DFT results

Within MACE-MPA-0 (machine-learned potential), La₃P₂Te (space group Immm, orthorhombic) is found to have an energy of formation of -1.63 eV/atom.
Within HSE06, Cd4SSe2Te (space group R3m) (remark: doubtful: it includes the strain energy of another functional's geometry) is found to have an energy of formation of -0.54 eV/atom.
Al₂Ta₃Ti₃C₄ (space group P3m1, trigonal) was studied in GAM, where its energy of formation equals -0.33 eV/atom.
Within PET-OMAD-S (machine-learned potential), IrNbW₂ (space group Ama2, orthorhombic) is found to have an energy of formation of -0.16 eV/atom.
Within AM05, CuAgZr₂ (space group P4/mmm, tetragonal) is found to have an energy of formation of -0.06 eV/atom.
Au₅Ag₃ (space group Amm2, orthorhombic) was studied in LDA (remark: doubtful: it includes the strain energy of another functional's geometry), where its energy of formation equals -0.01 eV/atom.
Within PBEsol, Al₃Ga₂N₅ (space group R3m, rhombohedral) is found to have an energy of formation of -1.14 eV/atom.
Within r2SCAN, GeSi₆C (space group P3m1, trigonal) is found to have an energy of formation of 0.29 eV/atom.
AlCo₃Hf₂ (space group R3̄m, rhombohedral) was studied in HSE06, where its energy of formation equals -0.13 eV/atom.
Within LDA, Ag₂SrSe₂ (space group P3̄m1, trigonal) is found to have an energy of formation of -0.87 eV/atom.
Ga7P6As (space group R3m) was studied in PBEsol, where its energy of formation equals -0.39 eV/atom.
Within vdW-DF-cx, La₂Na₂SSe₃ (space group P3m1, trigonal) is found to have an energy of formation of -1.86 eV/atom.
ZrVC (space group Cmmm) was studied in PBEsol, where its energy of formation equals -0.55 eV/atom.
PbSb2Te4 (space group R-3m) was studied in rVV10, where its energy of formation equals -0.20 eV/atom.
Within optB88-vdW, CdZn₂Ge₃As₆ (space group C2, monoclinic) is found to have an energy of formation of -0.06 eV/atom.
Within PET-OMAD-S (machine-learned potential), In2Al2NAs3 (space group Amm2) is found to have an energy of formation of -0.25 eV/atom.
Hf₃MgO₄ (space group Pm3̄m, cubic) was studied in HSE06, where its energy of formation equals -1.94 eV/atom.
MgCd4Te5 (space group I-4m2) was studied in LDA, where its energy of formation equals -0.46 eV/atom.
Within r2SCAN, RhMgCsCl₆ (space group P312, trigonal) is found to have an energy of formation of -1.64 eV/atom.
Within RPA@r2SCAN, Ti2MoPd (space group Fm-3m) is found to have an energy of formation of -0.39 eV/atom.
Within rVV10, Nb2Ni (space group I4/mcm) is found to have an energy of formation of -0.17 eV/atom.
Al₂GaP₂As (space group P3m1, trigonal) was studied in PBEsol, where its energy of formation equals -0.47 eV/atom.
Within PBEsol, Mo2WN6 (space group C222) is found to have an energy of formation of -0.10 eV/atom.
Ga2AlP3 (space group Cmc21) was studied in PBEsol+D3 (remark: doubtful: it includes the strain energy of another functional's geometry), where its energy of formation equals -0.45 eV/atom.